HSE06 on r2SCAN geometries gives an O atom (bonded to 1 Ga and 2 Zn; 3.29 Å from the defect) at an O vacancy holding one H (charge +1; as H on metal; the missing O was bonded to 1 In and 3 Zn; nearest metals Zn at 1.9 Å, In at 1.9 Å, Zn at 2.0 Å, Zn at 3.1 Å and Zn at 3.2 Å) in amorphous InGaZnO4 of low density (4.75 g/cm³) (remark: such values missed their lab check; a learned potential made the glass) a NQCC C_Q for ¹⁷O of 4.95 MHz.
HSE06-D3(BJ)//r2SCAN+rVV10 predicts that the etch step (*O)2SiF(OH) + HCl(g) → (*O)2SiClF + H2O(g) (HCl replacing OH) on α-quartz SiO2(0001) with 9.7 geminal silanols per nm² (1.44 nm² cell) (remark: r2SCAN+rVV10 missed its lab check on barriers) has an intrinsic activation barrier (referenced to the adsorbed reactants) of 1.15 eV, a transition-state energy relative to the separated reactants of 0.85 eV, a backward barrier from the surface-bound products of 0.73 eV and an overall reaction barrier, taken as the greatest climb from any state to a later one on the energy profile including desorption of 1.15 eV.